Calculated properties

formula	symmetry	measured	theory	result
MnPd	Pm3̄m, no. 221	-	r2SCAN	cohesive energy 4.21 eV per atom
antifluorite Rb₂O	-	formation enthalpy = -330.1 kJ/mol (constant-enthalpy free-energy fit from 298 K)	BLYP	energy of formation -0.99 eV/atom